Computed values

compound; symmetry; functional; heat of formation [eV/atom]
PdTiMoO6; C2/c; DFT-r2SCAN; -2.0
Hg2CuTi-type GaCoCr2; -; DFT-r2SCAN; 0.0
hexagonal Al3Nb2Zr2; #191; DFT-r2SCAN; -0.5
tetragonal Co2LaC2; #127; DFT-r2SCAN; -0.1
Th3IrO4H4; P4/mmm; r2SCAN+rVV10; -2.3
triclinic CoBiYO6; #2; r2SCAN+U+rVV10; -1.8
tetragonal GaMn8Ti7; #99; DFT-r2SCAN; -0.2
ZnSnO; P1; r2SCAN+rVV10; -1.1